KRhF6 (No. 148) | r2SCAN | mean local plus induced spin moment per Rh atom 2 μB